Cd substituting for Zn in a sheet of ZnMoO4 (1 in 6) was studied in N12 (remark: doubtful), where its ionization potential equals 7.61 eV.